{"compound": "Si", "system": "In_Si–In_Si pair, charge -1, spin 1/2, about D3d symmetry, nucleus: Si with 4 Si at 2.33 to 2.36 Å, 3.92 Å from the atom with the most spin, mean of 12 alike", "method": "HSE06", "Voronoi spin population of the atom [electrons]": 0.000}